We ran HSE06 on monoclinic ZnPdAgSi2 in C2 (remark: doubtful) and found that its energy of mixing from Pd2ZnSi2 and Ag2ZnSi2 in the C2/m structure is 7.329 meV/atom.